Simulation summary

Calculations on the reaction iPr-dad* → CH3CH(CH3)NCHCH* + CH3CH(CH3)N* on Ni/Si-terminated NiSi(010) (axes b < a < c) (iPr-dad: 1,4-diisopropyl-1,4-diazabutadiene) with RPBE//rev-vdW-DF2 (remark: not checked against measurements; may include a sideways shift of the top layer, which this method favours) yield a reaction energy at infinite separation of the adsorbed species of -0.94 eV.
With optB86b-vdW on r²SCAN geometries, we obtain for Re migration by the vacancy mechanism in WC in P-6m2 (on W's site, paired with a vacancy of W) (remark: the same calculation in r2SCAN missed its lab check) an Ea for diffusion at constant cv of 3.98 eV.
Calculations on Ta_Zr–Y_Zr in m-zirconia (charge +1, spin 1/2, about C1 symmetry, nucleus: Zr with 7 O at 2.03 to 2.34 Å, 2.17 Å from the atom with the most spin) with HSE06 (remark: the isotropic part is numerically unsure by about 3 MHz; the isotropic part lacks core polarization) yield a smallest-magnitude principal value of the ⁹¹Zr hyperfine tensor of 10.5 MHz, an A(⁹¹Zr) principal value (middle in magnitude) of 11.4 MHz and a ⁹¹Zr principal hyperfine coupling constant of largest magnitude of 12.8 MHz.
With r²SCAN+rVV10, we obtain for the band of the Ge-H stretch of GeH bonded to three Si (one mode per cell) at the reacting site after the step SnH4(g) → SnH3* + H* (at neighbouring atoms of two dimers in one row (bare Ge and bare Ge)) on (2×1) reconstruction of clean Si(001) (lateral cell size 2.4 nm²) (remark: not checked against measurements; the product may have lower forms) an IIR per cell (E ⊥ surface) of 18 km/mol.
With HSE06 (relaxed in HSE06), we obtain for substitutional F on the O site in amorphous Ga-Zn-O (Ga:Zn = 1:1) (remark: a learned potential made the glass; not checked against measurements; some of its traps are shallow in r2SCAN, and may ionise in a larger cell) a σ[ε(+1/-1)], site-to-site of 0.22 eV.
Calculations on a recoiling Ga atom in InGaAs2 (indium gallium arsenide) (single 24.8 eV PKA trajectory in CuAu-ordered zinc blende, 144-atom cell, T = 0 K, struck atom bonded to 4 As, kick [-0.41 -1 -0.02] at 41° from the nearest bond, line passing 1.3 Å from the As atom 4.7 Å ahead) with r²SCAN (remark: not checked against measurements) yield an excess potential energy ΔE_pot over the pristine lattice at the trajectory's highest-energy snapshot of 18.51 eV.
Calculations on Pca2₁ Hf0.5Zr0.5O2:N (3.12% anion-site substitution, 1.56% of O sites vacant for charge compensation) ((111) film, biaxial strain ε = -2%, one quasi-random cation arrangement in a Hf16Zr16O61N2 cell) with r²SCAN+rVV10 yield an average Bader charge per Hf atom of 2.71 e, an average Bader charge per Zr atom of 2.67 e, an average Bader charge per O atom of -1.35 e and an average Bader charge per N atom of -1.71 e.
With harmonic transition-state theory on rev-vdW-DF2, we obtain for the reaction Ru(EtCp)(dmpd)* → Ru(CH3C(CH)CHC(CH2)CH3)(EtCp)* + H* on Ru(10-15) precovered with 5.9 NH per nm² (1.69 nm² cell, dmpd: 2,4-dimethylpentadienyl) (remark: this method missed its lab check on clean surfaces' barriers; the layer rearranges into a higher form than its reference, and a lower one may exist; the search may have missed a lower arrangement of the layer; may be too fast, as any rise to the separated fragments isn't counted) a log10 of the forward rate coefficient in s⁻¹ at 200 °C of 12.1, a log10 of the forward rate coefficient in s⁻¹ at 300 °C of 12.3, a log10 of the forward rate coefficient in s⁻¹ at 400 °C of 12.5 and a log10 of the reactive sticking probability at 300 °C, assuming no blocking by the layer of 0.0.
Calculations on planar-constrained hexagonal h-GaN with 4.17% of the cations replaced by Li and 4.17% by Ta (zero stress, one Ga44Li2Ta2N48 special quasirandom structure (SQS)) with HSE06 on r²SCAN+rVV10 geometries (remark: not checked against measurements) yield an energy difference from the wurtzite phase, E − E_wurtzite of 385.5 meV per formula unit.
With r²SCAN+rVV10, we obtain for a metal-ferroelectric-metal stack of (001)-oriented P4mm PbZr0.5Ti0.5O3 and Cr(001) electrodes at zero bias (17 cation planes thick, ending in (Zr,Ti)O2, ordered alloy, bcc Cr strained to fit the film, abrupt single-domain model, at the interface that the polarization points toward) (remark: not checked against measurements) a distance between the film's outermost cation plane and the first electrode plane of 1.78 Å, an intralayer buckling of the electrode's 1st layer of 0.00 Å, a QTAIM charge per unit area on the closer half of the electrode of 1.35 e/nm², a Bader atomic charge averaged over the film's outermost O atoms of -1.30 e and a max. height of film O above the film's terminating cation layer of -0.22 Å.
Calculations on a Ga atom (bonded to 5 O; 3.65 Å from the defect) at interstitial H (charge -1; as H on metal; nearest metals In at 1.7 Å, In at 2.0 Å, In at 3.1 Å, In at 3.5 Å and Ga at 3.7 Å) in amorphous In-Ga-Zn oxide (In:Ga:Zn = 10:1:1) with r²SCAN (remark: not checked against measurements; a learned potential made the glass; usually not the lowest form at this charge; without the cell's charged background, about 0.2 eV higher per unit of positive charge; with the core hole its sign may differ) yield an initial-state contribution to the Ga 1s binding energy shift from the average over Ga atoms in the defect-free film of -0.06 eV and an initial-state Ga 1s core-level binding energy shift relative to the same atom in the defect-free structure of -0.10 eV.
Calculations on the reaction in which aqueous H2O2 oxidizes the germanium–germanium bond of the Ge(GeH3)(SiH3)(OH)-GeH3 cluster model for SiGe (1 M etchant, 3 extra explicit solvent waters, competing path to the lowest found, oxidation in multiple steps) with ωB97M-V/C-PCM//B3LYP-D4 (remark: this method missed its lab check; ωB97M-V's barriers for Ge and SiGe are far above those from measured etch rates) yield a largest free energy barrier at 25 °C measured from the reactants or any preceding minimum of 155.3 kJ mol⁻¹.
With DD-PBE0 on HSE06 geometries, we obtain for F_O–Lu_Hf in monoclinic hafnium oxide (charge +1, spin 1/2, on the O site with 3 Hf at a mean 2.08 Å, about C1 symmetry, nucleus: O with 2 Hf at 2.13 to 2.15 Å and 1 Lu at 2.38 Å, with the most spin) an a_iso(¹⁷O) of -43.2 MHz, a ¹⁷O anisotropic hfi parameter (A∥ − a)/2 of -110 MHz, a ¹⁷O nuclear quadrupole coupling e²Qq/h of -13.1 MHz and a N↑ − N↓ in the atom's Voronoi cell of 0.730 electrons.
With harmonic transition-state theory on RPBE//rev-vdW-DF2, we obtain for the dissociation of adsorbed CH2CH(CH2)O into adsorbed CH2CH(CH)O and H on Rh(100) a log10 of the forward rate coefficient in s⁻¹ at 200 °C of 6.2, a log10 of the forward rate coefficient in s⁻¹ at 300 °C of 7.4, a log10 of the forward rate coefficient in s⁻¹ at 400 °C of 8.3 and a lg(k_rev/s⁻¹) at 300 °C, site-normalised, unit coverages of 8.0.
With LDA on r²SCAN+rVV10 geometries, we obtain for a freestanding (-111)-oriented monoclinic ZrO2 (P21/c) thin film with a thickness of 6 cation layers (2 H2O adsorbed per face, 2 Al for Zr and 1 O vacancy per 44 Å² cell, dopants in the second cation layer) (remark: the same calculation in r2SCAN+rVV10 missed its lab check) a segregation energy E_seg relative to the slab centre (negative = favourable) of -0.500 eV per Al.
With rev-vdW-DF2, we obtain for a single silver solute atom on a substitutional site 2.5 Å below the (111) surface of molybdenum a height of the silver atom over the uppermost atoms of the pristine surface of -2.49 Å, an Ag displacement from the ideal lattice site of 0.04 Å, a shortest Ag–Mo distance of 2.69 Å, a q_Bader(Ag) of -0.55 e and a maximum displacement of the host atoms of 0.20 Å.
Calculations on Cu-for-Ru substitution at the Σ7 [-111] (321) symmetrical tilt GB of RuAl (CsCl prototype) (3.0 solute atoms/nm²) with r²SCAN yield a shortest Cu-Al contact of 2.43 Å, a shortest Cu-Ru contact of 2.72 Å, a QTAIM (Bader) atomic charge of the Cu solute of -1.23 e and an extra boundary-normal displacement of the grains compared with the clean boundary (positive = expansion) of -0.08 Å.
With binary-encounter-Bethe (BEB) theory on Hartree-Fock orbitals with an ωB97M-V threshold, we obtain for gaseous SbCl3(PH3) (name: trichloro(phosphine)antimony) (remark: this method missed its lab check) a maximum total electron-impact ionization cross section of 17.9 Å².
With rev-vdW-DF2, we obtain for the dissociation of adsorbed CHC(O)CC(O)O into adsorbed CC(O)CC(O)O and H on Ir(100) (remark: this method missed its lab check) an activation energy (Ea) relative to the adsorbed reactant state of 0.98 eV.
Calculations on the [Cd(C5H7O2)(OH)(H2O)2] species in an aqueous medium (distorted trigonal bipyramidal, singlet, ligand bound by 2 carbonyl O; ligand, in any protonation state: acetylacetonate) with B3LYP-D4/C-PCM with no outer waters yield a shortest bond length from Cd to the ligand's carbonyl O of 2.221 Å, a longest bond length from Cd to the ligand's carbonyl O of 2.276 Å, a Cd–OOH distance of 2.120 Å, a minimum Cd–O(H2O) bond distance of 2.397 Å and a longest Cd–water bond distance of 2.443 Å.
With r²SCAN+rVV10 on rescaled r²SCAN geometries, we obtain for the point defect P_i in titanium trialuminide in I4/mmm, No. 139 (P_P2 = 1 bar, solid solution only, compounds not considered) (remark: not checked against measurements) a log10 of the phosphorus solubility (atoms per host atom) at 100 °C of -9.3, a log10 of the phosphorus solubility (atoms per host atom) at 400 °C of -7.4 and a log10 of the phosphorus solubility (atoms per host atom) at 800 °C of -6.4.
Calculations on the etch step (*NH)2(*O)SiF + H(g) → (*NH)2SiHF + *O• (H• breaking the Si-O back bond, from the Si side; NH in place of two of the site's O neighbours) on hydroxylated α-cristobalite SiO2(101) (4.9 OH/nm², single silanols) (periodic slab with a lateral area of 1.63 nm²) with r²SCAN+rVV10 (remark: not checked against measurements) yield an initial-state adsorption energy Ead (negative for binding) of -0.11 eV and a reaction energy from separated reactants to product of 1.99 eV.
With PW6B95-D3(BJ)//ωB97X-D3(BJ), we obtain for the reactant complex of the gas-phase abstraction Ti(CH3CH(CH3)O)4 + CH3 → Ti(CH3CH(CH3)O)3(CH3C(CH3)O) + CH4 (spin doublet) (remark: not checked against measurements) an enthalpy change from the free reactants at 298 K of -6.6 kJ mol⁻¹.
With optB86b-vdW, we obtain for a bilayer of H-WSeTe (Se-W-Te from the bottom) in AbA BcB stacking (sites labeled bottom to top, uppercase for anions and lowercase for cations) (remark: not checked against measurements) a valence band edge referenced to the upper vacuum level of -4.261 eV and a conduction band edge Ec relative to the vacuum level on the upper side of -3.344 eV.
Calculations on C2H6 on fluorinated anatase-phase TiO2(101) with terminal and bridging F densities of 5.2 and 5.2 nm⁻² (molecular adsorbate, areal density 0.86 nm⁻²) with HSE06-D3//r²SCAN+rVV10 (remark: not checked against measurements) yield an adsorption energy E_ads (negative = exothermic) of -0.24 eV.
With PBE0-D3(BJ)/SMD//B3LYP-D4 with no outer waters, we obtain for the aqueous conversion of [Zr(C5H7O2)2(OH)2] (distorted octahedral, singlet, ligand bound by 4 carbonyl O) to [Zr(C5H7O2)2(OH)2(H2O)] (pentagonal bipyramidal, singlet, ligand bound by 4 carbonyl O) (balanced by liquid water; ligand, in any protonation state: acetylacetonate) (remark: not checked against measurements) a standard Gibbs free energy change at 25 °C of 21.7 kJ mol⁻¹.
Calculations on interstitial Mn in zinc-blende ZnSe in F-43m with DD-RSH-CAM (remark: a lower state may be missing; this method missed its lab check on levels) yield a PL FWHM (300 K, hole capture, initial charge +1) of 0.55 eV.
Calculations on F-43m AlP containing 3.8×10²⁰ cm⁻³ of S_P defects (1.56% of P sites) (periodically doped with neutral impurities, r2SCAN cell parameters from before doping, excluding SOC) with TASK on r²SCAN geometries (remark: not checked against measurements) yield a doping-induced shift of the lowest level of the split conduction band edge of -0.102 eV, a spectral weight of the lowest level of the split conduction band edge of 32 %, a conduction band edge shift ΔEc on doping (second-lowest split level) of -0.018 eV and an unfolding weight of the second CBM sublevel in order of increasing energy of 67 %.
Calculations on a surface Pt atom (bonded to 9 Pt, and to 2 C of the adsorbate; 0.1 Å above the adsorbate-free surface's top heavy atom; one of 2 alike) beside intact adsorbed aniline on clean Pt(111) surface (adsorption density 0.94 nm⁻²) with r²SCAN on r²SCAN+rVV10 geometries yield a ground-state partial charge on Pt from Bader analysis of 0.03 e, a Q_Bader of Pt (final state, incl. core-hole charge) of 0.07 e and a full span of initial-state Pt 4f7/2 XPS shifts within the set of like atoms (highest − lowest) of 0.14 eV.
Calculations on the ligand transfer F* + Al(NMe2)3 → NMe2* + AlF(NMe2)2, which hands NMe2 to a top Zn atom (originally bonded to 4 F and 1 O) on fluorinated hexagonal wurtzite (P6_3mc) ZnO(10-10) with 11.9 F/nm² (lateral cell area of 1.34 nm²) with r²SCAN+rVV10 (remark: this method missed its lab check on barriers; a lower path may exist; a more strongly bound state lies off this path; its electronic state is in doubt; the surface is metastable, as it has a lower form) yield an effective activation energy Ea,eff (largest uphill climb from any state to a later one, desorption included) of 1.69 eV.
With r²SCAN, we obtain for a Zn atom (bonded to 4 O; 3.48 Å from the defect) at an O vacancy (charge +2; the missing O was bonded to 2 In, 1 Ga and 1 Zn; nearest metals In at 2.1 Å, Ga at 2.4 Å, In at 2.7 Å, Zn at 2.7 Å and In at 3.5 Å) in amorphous In-Ga-Zn oxide (In:Ga:Zn = 2:1:1) (remark: such values missed their lab check; a learned potential made the glass) a ⁶⁷Zn quadrupolar coupling constant C_Q of -19.0 MHz and an EFG asymmetry parameter η of 0.79.
With PBEsol, we obtain for diffusion of the pair of substitutional Cl and a vacancy on Si sites along the coincidence interface of tetragonal MoSi2(110) with Ta-terminated WC-type TaN(0001) (near-coincidence 4:9 cell, rotated through 0.1°, TaN layer under 2.8% and 2.5% in-plane strain) (remark: the same calculation in r2SCAN missed its lab check; an idealized interface) a segregation energy relative to the same defect in bulk MoSi2 (negative = favourable) of -2.10 eV.